Calculations on [BF3(H2O)] (solvent: water) (singlet, tetrahedral structure) with ωB97M-V/SMD//B3LYP-D4 with no outer waters yield a WBI(B–F) of 0.76 and a B–O(water) Wiberg bond order of 0.55.